Compound & Space group & Theory & Result \\
\hline
monoclinic Rb₂KNpCl₆ & P2₁/c, #14 & r2SCAN+rVV10 shifted to the HSE06 gap & static index of refraction (electronic only) 1.60; high-frequency relative permittivity 2.56; n at 589 nm 1.62; double refraction at long wavelengths 0.016; birefringence at 589 nm 0.018; V_d 46 \\
Li3MnRhO6 & C2 & r2SCAN+U & enthalpy of formation -1.72 eV per atom \\
rhombohedral NaLaSeS & R3m, #160 & r2SCAN+rVV10 shifted to the HSE06 gap & n_⊥c (λ = 589 nm) 2.47; refractive index n in the crystallographic c direction at λ = 589 nm 2.33 \\
Hf2BSb & P63/mmc & r2SCAN & volume per atom 18.4 Å^3/atom \\
triclinic C₁₆H₁₈Cl₂N₄ & P1̄, #2 & r2SCAN+rVV10 & energy offset between the first and second valence bands 0.29 eV \\
orthorhombic La₆Ag₅Sn & Immm, #71 & r2SCAN & imaginary part of the dielectric constant due to interband transitions at 3 eV 9.9; imaginary part of the dielectric constant due to interband transitions at 5 eV 6.5 \\
Mn9Te8 & P1 & r2SCAN+rVV10 & enthalpy of formation -0.41 eV per atom \\
hexagonal ordered Mg₀.₂₅Zn₀.₇₅ & P6₃/mmc, #194 & r2SCAN & imaginary part of the dielectric constant due to interband transitions at 0.5 eV 29; imaginary part of the dielectric constant due to interband transitions at 0.75 eV 19; imaginary part of the dielectric constant due to interband transitions at 1 eV 18; imaginary part of the dielectric constant due to interband transitions at 1.25 eV 23; imaginary part of the dielectric constant due to interband transitions at 1.5 eV 53; imaginary part of the dielectric constant due to interband transitions at 2 eV 40 \\